Simulation summary

With RPBE, we obtain for ruthenium at the aluminum position in Al3Ti (titanium trialuminide) [I4/mmm] (Al site, Wyckoff position 4d, Al3Ti-type (D0_22)) (remark: not checked against measurements) a formation energy relative to that of Ru's most stable site (extreme Al-rich limit, where a native defect costs no energy) of 2.31 eV, a formation energy relative to that of Ru's most stable site (extreme Ti-rich limit, where a native defect costs no energy) of 0.00 eV and a formation energy relative to that of Ru's most stable site (chemical potentials midway between their two extremes) of 1.11 eV.